First-principles data

When Si substituting for B in AlB3N4 (P-43m) (1 in 12) is calculated with DFT-PBEsol, the substitution energy E_sub is 2.4 eV. We ran r2SCAN+SOC on the neutral point defect Vac_Ti (next to 9 Ti and 5 Zn) in Ti3RhZn2 (P4mm, #99) (24-atom cell) and found that its N(E) within ~0.4 eV of EF is 0.843 states/eV per atom. We ran HISS on Na3B20 (P2/m, #10) and found that its N(E) within ~0.4 eV of EF is 0.062 states/eV per atom. We ran DFT-r2SCAN on the neutral point defect Vac_Ba (site 1 of 2) in Ba3ScFe2O9 (P-3m1, #164) (30-atom cell, from the pure elements) and found that its energy of formation is 9.3 eV.